## Ti$_{4}$WZn$_{3}$ (P4/mmm, No. 123)
GGA-PBEsol results
lowest optical phonon at the zone centre (negative if imaginary): 86.85 cm⁻¹
resistivity from phonons at 300 K (in the basal plane): 30.82 μΩ cm
resistivity from phonons at 300 K (along c): 65.67 μΩ cm
electron-phonon coupling constant λ: 0.310
electrons' mean free path at 300 K: 4.763 nm

## LiCuInAlTeS$_{3}$ (P1, No. 1)
PET-OMAD-S+D3(BJ) (machine-learned potential) results
bulk modulus: 57 GPa

## CaFe2Al3 (P4/mmm), +1.12% shear strain between [110] and [001]
HSE results
remark: without LO-TO splitting
top optical phonon: 346 cm⁻¹

## BaAgAl$_{2}$Si (Imm2, No. 44), keeping the BaMgAl$_{2}$Si lattice
r²SCAN results
calculated band gap: 0.00 eV

## SrLuAgSe3 (Cmcm)
r2SCAN+D3(BJ) results
calculated smallest direct gap: 1.986 eV

## In5AlSb3As3 (P3m1)
r²SCAN results
lowest optical phonon at the zone centre (negative if imaginary): 25.32 cm⁻¹
mean lattice thermal conductivity at 300 K: 8.955 W/(m K)
lattice thermal conductivity across the c axis at 300 K: 10.19 W/(m K)
mean lattice thermal conductivity at 300 K with a single isotope of each element: 8.979 W/(m K)

## Ga2Al4P3As3 (P3m1)
r²SCAN results
hole mass (harmonic mean over directions): 0.341 m_e

## SbF$_{3}$ (Cmcm, No. 63)
MS2 results
energy of formation: -2.12 eV per atom
experiment: SbF3 (orthorhombic, Ama2): formation enthalpy -915.5 kJ/mol (298 K)

## CaAuAg$_{3}$ (I4mm, No. 107)
PET-OMat-S (machine-learned potential) results
lowest optical phonon at the zone centre (negative if imaginary): 65.76 cm⁻¹

## CrFe$_{4}$Co (F$\bar{4}$3m, No. 216), keeping the CrFe$_{4}$Pd lattice
r2SCAN+rVV10 results
density of states within about 0.2 eV of the Fermi level: 1.240 states/eV per atom
spin polarisation near the Fermi level: 46.33 %
largest spin moment on one atom: 3.037 μB

## Ge$_{5}$SSe$_{2}$Te$_{2}$ (I4mm, No. 107)
r²SCAN results
mean electron mass: 0.20 electron masses

## 3C-GaP
HSE results
calculated band gap: 2.28 eV
experiment: band gap 2.3 eV (zinc-blende, indirect)

## Hf$_{2}$N (P4$_{2}$/mnm, No. 136)
optB88-vdW results
density of states within about 0.4 eV of the Fermi level: 0.438 states/eV per atom

## cubic Laves phase NbCr$_{2}$, +0.8% [001] uniaxial strain
AM05 results
calculated band gap: 0.00 eV

## InGaAs$_{2}$ (I$\bar{4}$2d, No. 122)
r2SCANh results
calculated band gap: 0.86 eV
experiment: Ga0.5In0.5As (alloy, F-43m): band gap 0.72 eV (polycrystal, 300 K, direct, n = 5e16 to 2.5e18 cm-3, photoconductivity)

## MgSbS$_{2}$Br (C2/m, No. 12)
LDA results
energy of formation: -1.08 eV per atom

## In$_{2}$Ga$_{4}$PAs$_{5}$ (Pmm2, No. 25)
AM05 results
remark: doubtful: the gap is so narrow that the bands may be inverted
mean electron mass: 0.02 electron masses

## Rb$_{2}$LuGaBr$_{6}$ (R$\bar{3}$, No. 148)
LDA results
calculated smallest direct gap: 2.808 eV

## full-Heusler Sr$_{2}$AuBi
WC results
calculated band gap: 0.38 eV

## LaInTe$_{2}$ (R3m, No. 160), +2% [11$\bar{2}$0] uniaxial strain
r²SCAN results
energy relative to the unstrained cell: 1.447 meV/atom
uniaxial stress, positive in tension: 0.601 GPa

## Al$_{7}$As$_{5}$Sb$_{2}$ (R3m, No. 160)
GGA-PBEsol results
remark: without LO-TO splitting
top optical phonon: 376 cm⁻¹

## Ta$_{4}$AlSi (I422, No. 97)
MS2 results
density of states within about 0.4 eV of the Fermi level: 0.603 states/eV per atom

## BaLaCoSe4 (I4mm)
r²SCAN results
density of states within about 0.2 eV of the Fermi level: 0.336 states/eV per atom

## Ba$_{2}$RuRhGe$_{2}$ (P$\bar{4}$m2, No. 115)
HSE results
remark: doubtful: it relaxed to a cell whose proportions differ from the given one's by over 8%
energy of formation: -0.69 eV per atom

## VPd$_{2}$Zn (P4/mmm, No. 123)
HSE results
bulk modulus: 180 GPa

## Hf$_{2}$ZrGa$_{3}$Al$_{6}$ (Fmmm, No. 69), (001)-plane biaxial strain: +1.6%, cell clamped out of plane
GGA-PBEsol results
remark: without LO-TO splitting
top optical phonon: 313 cm⁻¹

## Ba2YLuO5 (P1)
r²SCAN results
volume: 18.2 Å³ per atom

## VWAl (I4mm, No. 107)
r²SCAN results
resistivity from phonons at 300 K (in the basal plane): 33.12 μΩ cm
resistivity from phonons at 300 K (along c): 27.62 μΩ cm
electron-phonon coupling constant λ: 0.330
electrons' mean free path at 300 K: 5.984 nm

## Pb$_{3}$Si$_{4}$Ge$_{7}$ (R3m, No. 160)
PET-MAD-S 1.6 (machine-learned potential) results
remark: metallic, and in good metals electrons carry most of the heat; the lattice part leaves out scattering by electrons, so may be too high
lowest optical phonon at the zone centre (negative if imaginary): 21.89 cm⁻¹
mean lattice thermal conductivity at 300 K: 8.744 W/(m K)
lattice thermal conductivity across the c axis at 300 K: 11.47 W/(m K)
lattice thermal conductivity along the c axis at 300 K: 3.299 W/(m K)
mean lattice thermal conductivity at 300 K with a single isotope of each element: 9.564 W/(m K)

## LiSnBi (R$\bar{3}$m, No. 166)
r²SCAN results
density: 6.658 g/cm³
mean distance to the nearest neighbour: 2.931 Å
lattice constant a: 4.609 Å
lattice constant c: 27.22 Å
mean distance from the Bi site to its 7 nearest neighbours: 2.960 Å

## Mg3HgTe4 (P-43m), +1.5% uniaxial strain along [001]
DD-RSH-CAM results
calculated band gap: 2.29 eV

## PtNi4 (I4/m)
r²SCAN results
density of states within about 0.2 eV of the Fermi level: 1.163 states/eV per atom
spin polarisation near the Fermi level: -73.95 %
largest spin moment on one atom: 0.831 μB